Relaxed structures from a DFT study of interstitial Cu at the Sb core of the 30° Shockley partial in AlSb (F-43m)

They can include metastable forms and reference structures, such as a clean host or a free molecule. Learned potentials proposed many of the starting structures, and made any amorphous part.

The defect in the dipole's cell (Al288CuSb288), relaxed in r2SCAN:
577
Lattice="23.3494 -21.4254 1.0394 22.1577 21.4254 -0.9375 0 0 17.4789" pbc="T T T"
Sb 13.613 10.244 -0.405
Al 16.154 11.126 -0.267
Al 31.301 11.166 -0.326
Sb 18.726 6.679 -0.216
Sb 26.315 6.675 -0.181
Al 21.256 7.562 -0.18
Al 28.83 7.566 -0.238
Sb 21.232 10.239 -0.194
Sb 28.798 10.24 -0.241
Al 23.758 11.128 -0.188
Sb 16.184 13.809 -0.237
Al 18.723 14.695 -0.161
Al 26.288 14.702 -0.178
Al 18.789 4.003 -0.143
Al 26.389 4.002 -0.121
Sb 23.767 13.805 -0.148
Sb 18.794 17.372 -0.066
Sb 26.333 17.379 -0.093
Al 21.332 18.28 -0.041
Sb 13.994 -0.456 0.126
Al 16.495 0.443 0.074
Al 29.274 -3.118 0.25
Al 14.109 -3.132 0.28
Sb 34.467 -3.912 0.413
Al 11.658 -6.742 0.549
Al 34.447 -6.617 0.52
Sb 11.624 -4.069 0.524
Sb 9.135 -7.6 0.651
Al 6.693 -3.135 0.773
Al 37.026 -3.07 0.908
Sb 6.832 -0.453 0.936
Al 4.352 0.466 1.051
Cu 10.981 -1.196 1.17
Sb 44.891 -0.464 1.164
Al 42.395 0.448 1.234
Sb 4.618 3.138 1.317
Sb 37.196 -0.411 1.373
Al 7.178 4.022 1.382
Sb 7.24 6.701 1.485
Al 37.58 4.078 1.616
Sb 37.623 6.739 1.656
Al 9.795 7.545 1.688
Sb 12.399 3.038 1.813
Sb 35.074 3.256 1.81
Al 32.589 7.625 1.805
Sb 32.571 10.285 1.83
Al 12.346 11.168 1.755
Al 14.936 3.97 1.947
Sb 14.899 6.658 1.863
Sb 30.096 6.682 1.937
Sb 17.426 10.236 1.93
Al 30.162 4.006 2.003
Sb 22.528 6.674 2.012
Al 17.435 7.554 1.954
Al 25.049 7.56 2.004
Sb 25.017 10.235 1.993
Al 19.96 11.124 1.987
Al 27.535 11.124 1.953
Sb 19.98 13.804 2.027
Sb 27.53 13.796 1.994
Al 22.508 14.698 2.045
Sb 32.745 -0.455 2.116
Sb 20.079 3.114 2.06
Sb 27.656 3.109 2.067
Al 22.599 4 2.076
Sb 22.566 17.376 2.138
Al 25.092 18.288 2.113
Sb 25.308 -0.458 2.213
Al 20.255 0.444 2.224
Al 27.818 0.436 2.177
Sb 17.758 -0.455 2.266
Al 12.631 0.398 2.314
Sb 20.401 -18.298 2.395
Al 22.922 -17.391 2.354
Sb 22.996 -14.715 2.44
Al 25.524 -13.822 2.448
Al 22.995 -6.688 2.444
Sb 22.933 -4.014 2.367
Al 17.872 -3.127 2.389
Al 25.455 -3.129 2.375
Al 17.976 -13.805 2.505
Sb 17.981 -11.135 2.53
Sb 25.55 -11.144 2.479
Al 28.084 -10.26 2.525
Al 20.498 -10.248 2.481
Sb 20.475 -7.575 2.46
Sb 28.076 -7.582 2.496
Al 15.426 -6.698 2.538
Sb 15.366 -4.026 2.469
Sb 30.568 -4.012 2.476
Al 33.094 -3.079 2.529
Al 30.609 -6.69 2.577
Al 35.056 0.717 2.622
Sb 33.169 -11.181 2.682
Al 12.94 -10.286 2.661
Sb 12.93 -7.626 2.695
Sb 35.718 -7.558 2.736
Al 10.383 -3.166 2.805
Al 7.883 -6.734 2.859
Sb 7.891 -4.072 2.934
Al 38.266 -6.705 2.976
Sb 38.326 -4.025 3.069
Al 8.09 0.465 3.14
Al 40.887 -3.147 3.165
Sb 3.088 -0.453 3.219
Al 0.594 0.457 3.287
Sb 41.15 -0.477 3.4
Al 38.653 0.396 3.511
Sb 10.452 -0.595 3.599
Sb 8.451 3.111 3.573
Sb 38.803 3.097 3.751
Al 11.045 3.9 3.926
Sb 11.066 6.609 3.906
Al 36.37 7.612 3.859
Al 33.872 4.18 4.005
Sb 33.831 6.819 3.996
Al 13.601 7.542 4.021
Sb 13.61 10.241 3.965
Al 31.31 11.136 4.04
Al 28.834 7.567 4.128
Sb 28.798 10.237 4.126
Al 16.148 11.129 4.103
Sb 16.173 13.816 4.136
Sb 16.263 3.099 4.166
Sb 31.429 3.106 4.175
Al 18.789 4 4.226
Al 26.388 3.998 4.246
Sb 18.725 6.675 4.152
Sb 26.319 6.672 4.186
Al 21.254 7.559 4.19
Sb 21.23 10.236 4.174
Al 23.755 11.125 4.181
Sb 23.764 13.803 4.22
Al 18.713 14.695 4.214
Al 26.284 14.699 4.191
Al 31.526 0.41 4.326
Sb 23.877 3.108 4.27
Sb 18.773 17.374 4.316
Sb 26.327 17.377 4.277
Al 21.309 18.281 4.334
Sb 21.544 -0.454 4.407
Sb 29.026 -0.461 4.407
Al 16.496 0.436 4.443
Al 24.046 0.437 4.389
Sb 24.164 -18.29 4.536
Al 26.702 -17.385 4.545
Al 21.663 -3.125 4.542
Sb 14.004 -0.471 4.511
Al 19.145 -17.4 4.594
Sb 26.783 -14.708 4.636
Al 21.735 -13.823 4.632
Sb 24.264 -7.579 4.638
Al 19.213 -6.692 4.647
Sb 19.153 -4.02 4.571
Sb 26.735 -4.022 4.583
Al 29.261 -3.124 4.626
Sb 19.217 -14.721 4.673
Al 29.324 -13.824 4.703
Sb 21.755 -11.145 4.663
Sb 29.361 -11.14 4.725
Al 16.723 -10.254 4.725
Al 24.279 -10.255 4.66
Sb 16.702 -7.585 4.709
Al 26.792 -6.697 4.666
Al 14.121 -3.143 4.667
Sb 14.217 -11.159 4.82
Al 31.903 -10.255 4.842
Sb 31.919 -7.559 4.786
Sb 34.484 -3.91 4.778
Al 11.672 -6.779 4.906
Al 34.453 -6.616 4.886
Sb 11.658 -4.127 4.917
Sb 9.144 -7.627 5.017
Al 6.683 -3.129 5.146
Al 35.113 0.716 5.237
Al 37.066 -3.103 5.257
Sb 6.808 -0.443 5.308
Al 4.331 0.473 5.426
Sb 44.824 -0.46 5.556
Al 42.325 0.448 5.639
Sb 37.428 -0.477 5.721
Sb 4.612 3.142 5.689
Al 7.175 4.018 5.753
Sb 7.238 6.697 5.858
Al 37.606 4.078 5.953
Sb 37.633 6.737 6.024
Sb 35.116 3.232 6.135
Al 9.793 7.544 6.055
Al 12.343 11.169 6.124
Sb 12.392 3.023 6.182
Sb 14.895 6.65 6.231
Al 32.582 7.626 6.21
Sb 32.571 10.281 6.217
Al 14.935 3.96 6.312
Al 30.151 4.007 6.342
Sb 30.09 6.682 6.308
Al 17.433 7.549 6.322
Sb 17.424 10.231 6.296
Al 27.533 11.112 6.321
Sb 20.087 3.114 6.427
Sb 27.647 3.107 6.437
Al 22.606 4 6.445
Sb 22.53 6.673 6.38
Al 25.051 7.557 6.37
Sb 25.014 10.23 6.361
Al 19.958 11.118 6.356
Sb 19.978 13.797 6.393
Sb 27.521 13.782 6.361
Al 22.505 14.693 6.412
Sb 32.961 -0.395 6.473
Sb 22.557 17.37 6.501
Al 25.078 18.284 6.475
Sb 17.807 -0.462 6.607
Sb 25.28 -0.462 6.604
Al 20.292 0.446 6.581
Al 27.778 0.434 6.578
Al 22.906 -17.388 6.729
Sb 22.931 -4.017 6.743
Al 25.45 -3.132 6.749
Al 12.68 0.385 6.698
Sb 20.382 -18.297 6.77
Sb 22.988 -14.711 6.812
Al 25.517 -13.815 6.82
Sb 25.55 -11.137 6.85
Sb 20.475 -7.577 6.836
Al 22.994 -6.69 6.817
Sb 15.401 -4.049 6.831
Sb 30.592 -3.989 6.841
Al 17.897 -3.134 6.755
Al 17.981 -13.804 6.872
Sb 17.983 -11.135 6.903
Al 28.085 -10.251 6.899
Al 20.499 -10.249 6.853
Sb 28.084 -7.57 6.866
Al 15.442 -6.719 6.904
Al 30.621 -6.673 6.944
Al 33.124 -3.045 6.887
Al 12.952 -10.327 7.026
Sb 12.957 -7.68 7.038
Sb 33.167 -11.183 7.051
Sb 35.712 -7.558 7.109
Al 10.399 -3.304 7.15
Al 7.875 -6.759 7.216
Sb 7.872 -4.099 7.298
Al 38.258 -6.702 7.357
Sb 38.306 -4.019 7.467
Al 40.863 -3.136 7.548
Al 7.989 0.473 7.547
Sb 3.06 -0.456 7.575
Al 0.582 0.464 7.641
Sb 10.375 -0.677 7.722
Sb 41.054 -0.458 7.82
Sb 8.459 3.105 7.946
Al 38.548 0.474 7.969
Sb 38.782 3.148 8.14
Al 36.372 7.595 8.234
Al 11.06 3.907 8.297
Sb 11.065 6.613 8.273
Sb 13.611 10.242 8.332
Al 33.869 4.054 8.351
Sb 33.856 6.723 8.358
Al 13.603 7.545 8.387
Al 31.299 11.143 8.409
Sb 16.276 3.107 8.529
Sb 31.392 3.132 8.535
Sb 18.73 6.68 8.52
Al 28.828 7.557 8.501
Sb 21.23 10.237 8.544
Sb 28.794 10.228 8.496
Al 16.152 11.124 8.471
Sb 16.181 13.807 8.502
Al 31.608 0.469 8.616
Sb 23.876 3.107 8.643
Al 18.799 4.006 8.59
Al 26.389 3.999 8.619
Sb 26.313 6.671 8.558
Al 21.258 7.561 8.558
Al 23.755 11.123 8.55
Sb 23.758 13.8 8.59
Al 18.718 14.693 8.579
Al 26.278 14.691 8.557
Sb 26.305 17.367 8.639
Sb 29.1 -0.451 8.745
Sb 18.784 17.371 8.675
Al 21.319 18.279 8.702
Sb 14.112 -0.492 8.815
Sb 21.52 -0.454 8.797
Al 16.57 0.448 8.773
Al 24.022 0.436 8.778
Sb 24.161 -18.286 8.903
Al 26.698 -17.378 8.915
Al 21.661 -3.126 8.919
Al 19.141 -17.392 8.974
Sb 19.213 -14.714 9.049
Sb 26.78 -14.703 9.005
Al 21.733 -13.819 9.007
Sb 21.756 -11.142 9.037
Al 24.281 -10.252 9.033
Sb 24.268 -7.576 9.01
Al 19.209 -6.694 9.023
Al 26.797 -6.69 9.036
Sb 19.152 -4.021 8.952
Sb 26.744 -4.014 8.952
Al 14.148 -3.17 9.017
Al 29.273 -3.119 8.99
Al 29.324 -13.827 9.076
Sb 29.36 -11.143 9.096
Al 16.718 -10.263 9.1
Sb 16.698 -7.593 9.089
Sb 14.209 -11.17 9.207
Al 31.901 -10.256 9.211
Sb 31.914 -7.56 9.156
Al 11.694 -6.871 9.241
Sb 11.717 -4.243 9.225
Sb 34.466 -3.911 9.153
Al 34.446 -6.616 9.259
Sb 9.14 -7.628 9.38
Al 6.655 -3.149 9.503
Al 37.026 -3.069 9.648
Sb 6.7 -0.457 9.678
Al 4.25 0.486 9.792
Sb 44.864 -0.465 9.922
Al 42.375 0.449 9.984
Sb 37.198 -0.41 10.114
Sb 4.608 3.144 10.057
Al 7.184 4.004 10.13
Sb 7.239 6.687 10.23
Al 37.58 4.079 10.364
Sb 37.623 6.739 10.412
Al 9.793 7.543 10.425
Sb 12.441 3.067 10.54
Al 32.588 7.62 10.545
Al 12.345 11.167 10.493
Sb 35.073 3.256 10.553
Sb 14.911 6.677 10.597
Sb 32.571 10.279 10.571
Sb 10.43 -0.676 10.686
Al 14.969 3.997 10.677
Al 30.161 4.004 10.745
Sb 30.096 6.679 10.678
Al 17.446 7.564 10.691
Al 25.049 7.559 10.743
Sb 17.43 10.243 10.669
Sb 25.016 10.232 10.732
Al 19.963 11.127 10.727
Al 27.534 11.118 10.689
Sb 27.527 13.789 10.724
Sb 20.08 3.115 10.799
Sb 27.655 3.108 10.809
Al 22.601 4 10.815
Sb 22.528 6.673 10.751
Sb 19.979 13.806 10.767
Al 22.507 14.697 10.785
Al 25.084 18.283 10.85
Sb 32.745 -0.455 10.858
Al 12.821 0.433 10.933
Al 27.818 0.436 10.922
Sb 22.56 17.374 10.878
Sb 17.758 -0.454 11.005
Sb 25.308 -0.457 10.964
Al 20.255 0.446 10.969
Sb 20.392 -18.297 11.138
Al 22.911 -17.386 11.1
Sb 22.935 -4.014 11.115
Al 17.887 -3.127 11.13
Al 25.456 -3.128 11.119
Sb 22.99 -14.712 11.183
Al 17.975 -13.805 11.25
Al 25.518 -13.818 11.194
Sb 25.548 -11.141 11.222
Al 20.498 -10.248 11.226
Sb 20.476 -7.576 11.209
Sb 28.075 -7.579 11.237
Al 22.996 -6.688 11.189
Sb 15.391 -4.04 11.212
Sb 30.567 -4.012 11.217
Sb 17.981 -11.135 11.279
Al 28.081 -10.256 11.269
Al 15.431 -6.712 11.278
Al 30.609 -6.689 11.317
Al 10.408 -3.283 11.329
Al 33.093 -3.079 11.27
Sb 33.167 -11.183 11.42
Al 12.945 -10.305 11.411
Sb 12.939 -7.651 11.439
Al 35.057 0.718 11.364
Sb 35.717 -7.559 11.475
Al 7.881 -6.75 11.58
Sb 7.891 -4.087 11.641
Al 38.265 -6.706 11.716
Al 8.171 0.442 11.747
Sb 38.324 -4.025 11.811
Al 40.886 -3.148 11.91
Sb 3.063 -0.46 11.975
Al 0.576 0.46 12.041
Sb 41.145 -0.479 12.153
Al 38.649 0.395 12.259
Sb 8.508 3.076 12.297
Sb 38.802 3.095 12.497
Sb 11.076 6.618 12.639
Al 36.366 7.627 12.613
Al 11.087 3.914 12.661
Al 33.871 4.184 12.747
Sb 33.83 6.823 12.74
Sb 13.614 10.247 12.704
Al 13.611 7.551 12.759
Al 16.153 11.134 12.843
Al 31.311 11.144 12.776
Sb 16.263 3.113 12.904
Sb 31.429 3.109 12.917
Sb 18.727 6.678 12.892
Sb 26.319 6.673 12.926
Al 21.256 7.561 12.929
Al 28.834 7.57 12.867
Sb 21.233 10.238 12.913
Sb 28.799 10.242 12.865
Al 23.759 11.127 12.92
Sb 16.176 13.819 12.876
Al 26.292 14.7 12.926
Sb 23.874 3.109 13.011
Al 18.793 4.002 12.965
Al 26.386 3.999 12.986
Sb 23.77 13.805 12.958
Al 18.717 14.697 12.955
Sb 26.342 17.379 13.004
Sb 29.028 -0.46 13.149
Al 24.033 0.438 13.136
Al 31.527 0.412 13.068
Sb 18.779 17.376 13.059
Al 21.317 18.281 13.079
Sb 13.941 -0.472 13.207
Sb 21.526 -0.451 13.16
Al 16.445 0.447 13.152
Sb 24.162 -18.288 13.275
Al 19.143 -17.4 13.339
Al 26.702 -17.385 13.289
Sb 19.148 -4.014 13.323
Sb 26.736 -4.021 13.326
Al 21.659 -3.123 13.288
Sb 19.216 -14.721 13.418
Sb 26.782 -14.708 13.378
Al 21.734 -13.822 13.377
Al 29.325 -13.827 13.445
Sb 21.755 -11.145 13.407
Al 24.279 -10.255 13.404
Sb 24.265 -7.579 13.381
Al 19.207 -6.687 13.393
Al 26.792 -6.695 13.408
Al 14.107 -3.144 13.377
Al 29.262 -3.123 13.368
Sb 29.362 -11.142 13.464
Al 16.719 -10.248 13.472
Sb 16.694 -7.579 13.462
Sb 31.919 -7.56 13.525
Sb 34.484 -3.911 13.518
Sb 14.208 -11.139 13.588
Al 31.904 -10.257 13.582
Al 11.647 -6.722 13.598
Al 34.453 -6.618 13.626
Sb 11.617 -4.051 13.565
Sb 9.138 -7.617 13.748
Al 6.707 -3.142 13.868
Al 37.065 -3.105 13.999
Sb 6.938 -0.459 13.975
Al 35.113 0.717 13.979
Al 4.426 0.458 14.111
Sb 44.831 -0.462 14.314
Al 42.329 0.447 14.389
Sb 4.638 3.13 14.415
Sb 37.423 -0.479 14.466
Al 7.204 3.995 14.48
Sb 7.251 6.681 14.586
Al 37.605 4.081 14.696
Sb 37.632 6.741 14.768
Al 9.8 7.542 14.794
Sb 12.416 3.068 14.923
Sb 35.115 3.234 14.876
Al 12.346 11.168 14.864
Sb 14.906 6.671 14.972
Sb 30.092 6.691 15.048
Al 32.583 7.642 14.951
Sb 17.431 10.241 15.037
Sb 32.567 10.301 14.959
Al 14.952 3.988 15.056
Al 30.152 4.014 15.081
Sb 22.528 6.672 15.121
Al 17.442 7.561 15.062
Al 25.05 7.558 15.11
Sb 25.016 10.232 15.102
Al 19.965 11.125 15.096
Al 27.534 11.118 15.061
Sb 19.988 13.804 15.133
Sb 27.525 13.789 15.1
Sb 32.961 -0.395 15.213
Sb 20.077 3.114 15.17
Sb 27.648 3.111 15.177
Al 22.599 3.998 15.186
Al 22.517 14.7 15.151
Sb 22.582 17.377 15.241
Al 25.111 18.29 15.213
Sb 25.279 -0.46 15.343
Al 20.236 0.444 15.321
Al 27.777 0.438 15.318
Sb 17.726 -0.448 15.352
Al 12.691 0.433 15.387
Sb 20.386 -18.299 15.511
Al 22.91 -17.391 15.471
Sb 22.929 -4.015 15.485
Al 17.868 -3.12 15.493
Al 25.449 -3.13 15.49
Sb 22.991 -14.714 15.554
Al 17.981 -13.801 15.614
Al 25.52 -13.817 15.563
Sb 17.982 -11.131 15.646
Sb 25.552 -11.139 15.59
Al 28.086 -10.251 15.637
Al 20.498 -10.247 15.595
Sb 20.473 -7.574 15.577
Sb 28.086 -7.571 15.605
Al 15.418 -6.693 15.645
Al 22.993 -6.688 15.558
Sb 15.365 -4.022 15.57
Sb 30.594 -3.99 15.581
Al 33.125 -3.045 15.627
Al 30.622 -6.674 15.684
Sb 33.17 -11.184 15.789
Al 12.928 -10.246 15.773
Sb 12.902 -7.573 15.789
Sb 35.714 -7.558 15.849
Al 10.382 -3.229 15.803
Al 7.877 -6.747 15.955
Sb 7.882 -4.09 16.033
Al 38.26 -6.702 16.098
Sb 38.308 -4.019 16.207
Sb 10.447 -0.644 16.235
Al 8.088 0.47 16.249
Al 40.867 -3.137 16.289
Sb 3.152 -0.452 16.293
Al 0.648 0.455 16.372
Sb 41.054 -0.46 16.564
Al 38.549 0.472 16.71
Sb 8.468 3.108 16.686
Sb 38.786 3.146 16.877
Al 11.059 3.909 17.043
Sb 11.068 6.615 17.015
Al 36.366 7.615 16.966
Al 33.869 4.06 17.089
Sb 33.855 6.731 17.095
Al 13.604 7.547 17.132
Sb 16.263 3.107 17.278
Sb 31.393 3.135 17.274
Al 31.609 0.472 17.355
Sb 23.875 3.109 17.383
Sb 21.503 -0.452 17.523
Sb 29.102 -0.451 17.481
Al 24.011 0.437 17.51
Sb 24.179 -18.291 17.637
Al 26.718 -17.392 17.646
Al 19.145 -17.394 17.713
Sb 26.79 -14.714 17.74
Al 21.735 -13.821 17.745
Sb 24.27 -7.576 17.747
Sb 19.134 -4.014 17.685
Sb 26.746 -4.014 17.69
Al 21.648 -3.124 17.655
Sb 19.216 -14.716 17.787
Al 29.332 -13.832 17.803
Sb 21.759 -11.144 17.774
Sb 29.363 -11.146 17.829
Al 16.712 -10.251 17.837
Al 24.283 -10.252 17.771
Sb 16.685 -7.579 17.823
Al 19.199 -6.687 17.757
Al 26.798 -6.69 17.774
Sb 14.198 -11.142 17.932
Al 31.904 -10.258 17.95
Sb 31.915 -7.562 17.896
